r²SCAN+SOC gives a platinum-for-palladium substitution (site 1 of 5) in MgPd14Sb (P4/mmm, No. 123) (substituted fraction x = 1/28) a ΔE_sub of -0.10 eV. HSE06 gives a tellurium-for-antimony substitution (site 2 of 5) in BeSb2 (C2/c, No. 15) (substituted fraction x = 1/32) a ΔE_sub of 0.38 eV. r²SCAN+rVV10 predicts that a niobium-for-zirconium substitution in ZrAu2Al (Fm-3m, No. 225) (substituted fraction x = 1/8) has a ΔE_sub of 2.01 eV. PBEsol gives a hafnium-for-zinc substitution in CuZn (R-3m, No. 166) ((111)-oriented, in-plane biaxial strain of +1.5%, 1 of 16 sites doped) a ΔE_sub of 0.62 eV. HSE06 predicts that an arsenic-for-silicon substitution in Hf2Si (I4/mcm, No. 140) (substituted fraction x = 1/8) has a ΔE_sub of -0.52 eV. r²SCAN+SOC predicts that a sulfur-for-phosphorus substitution (site 2 of 3) in In5GaP6 (P1, No. 1) (substituted fraction x = 1/18) (remark: doubtful) has a ΔE_sub of 0.33 eV. PBEsol predicts that an aluminum-for-indium substitution in ZrNi4In (F-43m, No. 216) (substituted fraction x = 1/4) has a ΔE_sub of -0.54 eV. TM gives a cadmium-for-gallium substitution (4-fold site) in Sr2ZnGa3Al4 (P-4m2, No. 115) (substituted fraction x = 1/12) (remark: doubtful: it includes the strain energy of another functional's geometry) a ΔE_sub of 0.58 eV. HSE06 gives a phosphorus-for-carbon substitution in Sr2IrAuC (P4/mmm, No. 123) (substituted fraction x = 1/6) a ΔE_sub of -1.34 eV. HSE06 predicts that a tin-for-phosphorus substitution (site 2 of 2) in Ga6P5As (P31m, No. 157) (substituted fraction x = 1/15) has a ΔE_sub of 2.66 eV. rev-vdW-DF2 gives an antimony-for-selenium substitution (site 3 of 3) in TaPtSSe3 (P3m1, No. 156) (substituted fraction x = 1/12) (remark: doubtful: it includes the strain energy of another functional's geometry) a ΔE_sub of 0.68 eV. rVV10 predicts that a magnesium-for-titanium substitution in ordered Zr0.5Ti0.5Se2 (P2/m, No. 10) (substituted fraction x = 1/4) has a ΔE_sub of 1.60 eV. vdW-DF3-opt1 gives a bismuth-for-tin substitution (site 1 of 3) in Sr2Cu3ZnSn4 (C222, No. 21) (substituted fraction x = 1/12) (remark: doubtful: it includes the strain energy of another functional's geometry) a ΔE_sub of 0.31 eV. LDA predicts that an indium-for-magnesium substitution in MgCN2 (P63/mmc, No. 194) (substituted fraction x = 1/18) (remark: doubtful: it includes the strain energy of another functional's geometry) has a ΔE_sub of 4.10 eV. PBEsol gives Sb substituting for Bi in In2PBi (I-42d) (1 in 8) a ΔE_sub of -0.28 eV. HSE06 predicts that a tellurium-for-bismuth substitution (site 2 of 2) in SrPdBi2O6 (R3, No. 146) (substituted fraction x = 1/8) (remark: doubtful: it includes the strain energy of another functional's geometry) has a ΔE_sub of 0.81 eV. HSE06 gives a chromium-for-germanium substitution (site 1 of 3) in IrGe4 (P3121, No. 152) (substituted fraction x = 1/24) (remark: doubtful: it includes the strain energy of another functional's geometry) a ΔE_sub of 0.14 eV. PET-OMat-S (machine-learned potential) gives Nb substituting for Ta in TaNi3 (Pm-3n) (1 in 8) a ΔE_sub of 0.25 eV. MACE-MPA-0 (machine-learned potential) predicts that a gold-for-iron substitution (site 1 of 3) in FeGa (R-3m, No. 166) (substituted fraction x = 1/13) has a ΔE_sub of 1.34 eV. OFR2 predicts that a vanadium-for-silicon substitution in ZrNi2Si2 (I4/mmm, No. 139) (substituted fraction x = 1/10) (remark: doubtful: it includes the strain energy of another functional's geometry) has a ΔE_sub of 2.75 eV. r2SCAN gives a chlorine-for-sulfur substitution in CdHg2SSe2 (Cm, No. 8) (substituted fraction x = 1/6) a ΔE_sub of -0.20 eV. MACE-MPA-0 (machine-learned potential) gives a sodium-for-zinc substitution in cubic ZnTe (substituted fraction x = 1/16) a ΔE_sub of -0.14 eV. PBEsol predicts that a tungsten-for-molybdenum substitution in MoPt2 (Cmcm, No. 63) (substituted fraction x = 1/12) has a ΔE_sub of 0.03 eV. PBEsol gives a chlorine-for-oxygen substitution (site 2 of 2) in NaZnSO4F (C2/c, No. 15) (substituted fraction x = 1/16) a ΔE_sub of 2.99 eV.